At the HSE06 level, Ge₂SiO₆ (Ibam) shows a calculated bandgap of 5.90 eV.

At the HSE06 level, Mg15Zn4O19 (C2/m) shows a magnetization M of 0.00 μB per atom.

According to HSE06, Na2CrO4 (Fddd) has a calculated minimum direct band gap of 4.12 eV.

According to r2SCAN+rVV10, KBiTiO₄ (P2₁/c) has a formation energy from the elements of -2.41 eV atom⁻¹.